According to r2SCAN on HSE06 geometries, Rh_Al in alpha-Al2O3 (charge +2, spin 1, about C1 symmetry, nucleus: Al with 6 O at 1.81 to 2.03 Å, 2.88 Å from the atom with the most spin) has an aluminum-27 nuclear quadrupole coupling eQV_zz/h of -3.05 MHz and an atomic spin population (Voronoi partitioning) of 0.004 electrons.
According to r2SCAN on HSE06 geometries, Be_Al in wurtzite AlN (charge 0, spin 1/2, about C3v symmetry, nucleus: Al with 4 N at 1.89 to 1.91 Å, 4.97 Å from the atom with the most spin, mean of 3 alike) has an aluminum-27 nuclear quadrupole coupling eQV_zz/h of 1.54 MHz and an atomic spin population (Voronoi partitioning) of 0.003 electrons.